Calculated properties

Compound, Space group, Case, Method, Result
VIr2Al8, Immm, "(001) surface, 11.1 Å film", r²SCAN, density of states within about 0.2 eV of the Fermi level 0.423 states/eV per atom
barium strontium tantalum oxide (BaSrTa2O7), Immm, "F_O center (site 4 of 5), 1 out of 28", r²SCAN, substitution energy 0.50 eV
Sn2S3Te, C2/m, "2D form, 1-layer slab", r²SCAN+D3(BJ), computed smallest direct gap 0.907 eV
Zr2Ti2CuAg intermetallic, Pm, -, LDA, density of states within about 0.4 eV of the Fermi level 0.904 states/eV per atom